Computed values

- IrAl(110) slab with one Ni atom substituted at the Al site 2.2 Å below its Al/Ir-terminated surface: r²SCAN+rVV10 on rescaled rev-vdW-DF2 geometries (remark: the same calculation in rev-vdW-DF2 missed its lab check on pure metals) substitutional incorporation energy of Ni from its ferromagnetic elemental solid, with the displaced Al placed in solid Al 2.48 eV, ΔE_seg (this site minus the equivalent site at 4.4 Å depth) -0.07 eV